Computed values

Crystal; Space group; Functional; Formation energy [eV per atom]
CaZnGa; Imm2; r²SCAN; -0.49
Tl2SnTe3; Pnma; r²SCAN; -0.33